Compound; Symmetry; System; Functional; Remark; Highest Γ-point phonon frequency [cm⁻¹]
C10H6O6; C2/c; pressurized to 4.5 GPa; rVV10; without LO-TO splitting; 3272